Calculated properties

r2SCAN predicts that orthorhombic Cs2AgZn(SCN)5 [Pmn2_1, No. 31] has a ⟨V_Bader⟩(Cs) of 39.6 Å^3, a ⟨V_Bader⟩(Ag) of 22.1 Å^3, a ⟨V_Bader⟩(Zn) of 11.0 Å^3, a ⟨V_Bader⟩(C) of 11.5 Å^3, a ⟨V_Bader⟩(N) of 20.4 Å^3 and a ⟨V_Bader⟩(S) of 30.8 Å^3.

r2SCAN+rVV10 predicts that monoclinic Tl3Fe2Se4 [C2/m, No. 12] has a magnetic moment per atom of 0.00 μB per atom.

r2SCAN predicts that monoclinic Ba6RhAu2O [P2_1/c, No. 14] has a ⟨V_Bader⟩(Ba) of 32.5 Å^3, a ⟨V_Bader⟩(Rh) of 37.5 Å^3, a ⟨V_Bader⟩(Au) of 46.8 Å^3 and a ⟨V_Bader⟩(O) of 18.3 Å^3.

r2SCAN predicts that monoclinic C19H16BrOP [P2_1, No. 4] has a r2SCAN band gap without spin-orbit coupling of 3.40 eV.

r2SCAN predicts that YRe4B4 [P42/nmc] has a CIELAB lightness L* of 80, a colour parameter a* of -1, a CIE b* of 5 and a chroma (C*ab) of 5.

r2SCAN predicts that cubic Y6Mg23C [Fm-3m, No. 225] has a distance between the nearest yttrium and carbon atoms of 2.54 angstrom and a distance between nearest magnesium atoms of 2.90 angstrom.

r2SCAN gives orthorhombic TaNb6Mo [Cmmm, No. 65] a ρ × λ (worst axis) of 7.19 ×10⁻¹⁶ Ω m².

r2SCAN shifted to the HSE06 gap gives orthorhombic Na2ScF5 [Cmcm, No. 63] a refractive index n (λ → ∞) of 1.36, a high-frequency dielectric constant of 1.85, a n at 589 nm of 1.37, a zero-frequency electronic birefringence Δn(0) of 0.034, a birefringence (λ = 589 nm) of 0.035 and an Abbe no. of 78.